Calculated properties

HSEsol run on BaMgAl3 [F222] finished: calculated band gap = 0.0 eV